Relaxed structures from a DFT study of ZrCl4 adsorbed on Ge(110), with one H on each top Ge atom

They can include metastable forms and reference structures, such as a clean host or a free molecule. Learned potentials proposed many of the starting structures, and made any amorphous part.

A slab (Cl4Ge60H24Zr), relaxed in r2SCAN+rVV10 with the first 24 atoms held:
89
Lattice="11.9997 0 0 0 11.3135 0 0 0 31" pbc="T T F"
H 2 0.518 5
H 6 0.518 5
H 10 0.518 5
H 0 3.724 5
H 4 3.724 5
H 8 3.724 5
H 2 6.175 5
H 6 6.175 5
H 10 6.175 5
H 0 9.381 5
H 4 9.381 5
H 8 9.381 5
Ge 2 1.414 6.253
Ge 6 1.414 6.253
Ge 10 1.414 6.253
Ge 0 2.828 6.253
Ge 4 2.828 6.253
Ge 8 2.828 6.253
Ge 2 7.071 6.253
Ge 6 7.071 6.253
Ge 10 7.071 6.253
Ge 0 8.485 6.253
Ge 4 8.485 6.253
Ge 8 8.485 6.253
Ge 6.001 -0.001 8.231
Ge 9.999 -0.001 8.232
Ge 0 4.245 8.23
Ge 4.001 4.245 8.231
Ge 8 4.242 8.239
Ge 2 5.655 8.231
Ge 6.002 5.655 8.233
Ge 9.999 5.655 8.233
Ge -0.001 9.899 8.234
Ge 4.002 9.899 8.234
Ge 8 9.899 8.233
Ge 2.001 11.311 8.233
Ge 2.001 1.415 10.222
Ge 5.999 1.416 10.221
Ge 10.002 1.416 10.221
Ge 0.001 2.832 10.221
Ge 4 2.832 10.222
Ge 8.001 2.83 10.241
Ge 2.001 7.069 10.222
Ge 6.005 7.066 10.227
Ge 9.997 7.066 10.227
Ge -0.001 8.481 10.224
Ge 4.002 8.481 10.223
Ge 8.001 8.487 10.226
Ge 0.003 4.246 12.213
Ge 4 4.246 12.215
Ge 2.001 5.661 12.217
Ge 6.001 5.658 12.227
Ge 10.001 5.658 12.227
Ge 0.004 9.896 12.214
Ge 3.998 9.896 12.214
Ge 8.001 9.905 12.216
Ge 2.001 11.311 12.211
Ge 5.995 11.311 12.206
Ge 10.007 11.312 12.207
Ge 8.001 4.24 12.251
Ge 2.002 1.425 14.182
Ge 5.972 1.408 14.189
Ge 10.031 1.409 14.19
Ge 0.012 2.818 14.182
Ge 3.993 2.818 14.184
Ge 8.001 2.753 14.206
Ge 2.001 7.088 14.192
Ge 6.002 7.097 14.191
Ge 10 7.097 14.192
Ge 0.003 8.474 14.192
Ge 3.999 8.474 14.191
Ge 8.001 8.482 14.191
H 2.001 0.533 15.438
H 5.935 0.489 15.421
H 10.068 0.491 15.423
H 0.022 3.714 15.432
H 3.986 3.712 15.436
H 2.001 6.189 15.443
H 6.006 6.199 15.44
H 9.995 6.199 15.441
H 0.006 9.375 15.442
H 3.996 9.375 15.441
H 8.001 9.383 15.441
H 8.001 3.617 15.507
Cl 7.993 0.98 17.584
Cl 10.003 4.312 17.658
Cl 6.052 4.354 17.682
Zr 8.02 3.222 18.224
Cl 8.036 3.163 20.542
